Simulation summary

Fm-3m NaCl(100) on Pnnm In4Se3(100) was studied in r²SCAN+rVV10 with HSE06 band edges, where its VBO (NaCl − In4Se3) equals -3.55 eV and its CBO (NaCl − In4Se3) equals 2.51 eV.
Within r²SCAN+rVV10 with HSE06 band edges, a cubic rubidium bromide (100)/cubic rubidium hexachloroplatinate (110) heterostructure, fit 3 is found to have a VBO (RbBr − Rb2PtCl6) of 1.28 eV and a CBO (RbBr − Rb2PtCl6) of 3.62 eV.
Within r²SCAN+rVV10 with HSE06 band edges, Fm-3m BaF2(110) on Fm-3m LiI(100) is found to have a VBO (BaF2 − LiI) of -5.01 eV and a CBO (BaF2 − LiI) of -1.14 eV.
a cubic zinc sulfide (110)/monoclinic yttrium orthosilicate (20-1) heterostructure was studied in r²SCAN+rVV10 with HSE06 band edges, where its VBO (ZnS − Y2SiO5) equals 1.77 eV and its CBO (ZnS − Y2SiO5) equals -1.39 eV.
an orthorhombic disilicon dinitride oxide (110)/rhombohedral IGZO(11-20) heterostructure was studied in r²SCAN+rVV10 with HSE06 band edges, where its VBO (Si2N2O − InGaZnO4) equals 0.808 eV and its CBO (Si2N2O − InGaZnO4) equals 4.47 eV.
Within r²SCAN+rVV10 with HSE06 band edges, Fm-3m NaCl(100) on Pnma GeSe(001), fit 3 is found to have a VBO (NaCl − GeSe) of -2.81 eV and a CBO (NaCl − GeSe) of 2.55 eV.
Within r²SCAN+rVV10 with HSE06 band edges, a trigonal lanthanum oxide (0001)/monoclinic zinc pyrovanadate (110) heterostructure is found to have a VBO (La2O3 − Zn2V2O7) of -0.0264 eV and a CBO (La2O3 − Zn2V2O7) of 1.80 eV.
Within r²SCAN+rVV10 with HSE06 band edges, Ia-3 Lu2O3(110) on F-43m CdS(110) is found to have a VBO (Lu2O3 − CdS) of -0.898 eV and a CBO (Lu2O3 − CdS) of 2.71 eV.